ordered Al0.5Sc0.25In0.25N in R3m, rhombohedral by DFT-PBEsol → density 5.538 g/cm³, mean distance to the nearest neighbour 2.134 Å, lattice constant a 3.057 Å, lattice constant c 29.98 Å, mean distance from the Al site to its 6 nearest neighbours 2.099 Å
Pr2TiCoO6 in Fm-3m, cubic by DFT-PBEsol → theoretical band gap 0.00 eV
In2Ga2As3Bi in P3m1 by GFN1-xTB (tight binding) (remark: without LO-TO splitting) → highest zone-center phonon frequency 230 cm⁻¹
titanium oxydifluoride (TiOF2) in P4/mmm, tetragonal, 3 GPa by DFT (LDA) → lattice constant a 3.828 Å, lattice constant c 3.629 Å, density 3.181 g/cm³, mean distance to the nearest neighbour 1.864 Å [expt.: TiOF2 (cubic, Pm-3m) at ambient pressure: density = 3.09 g/cm³ (X-ray diffraction)]